When SrPuIrO6 (space group P-31c) is calculated with r2SCAN+U, the mean Bader basin volume (Sr) is 17.8 Å³, the mean Bader basin volume (Pu) is 15.4 Å³, the mean Bader basin volume (Ir) is 11.4 Å³ and the mean Bader basin volume (O) is 15.4 Å³. We ran DFT-r2SCAN on Pd₆Au₅S (space group Immm) and found that its resistivity times mean free path along worst axis is 26.3 ×10⁻¹⁶ Ω m².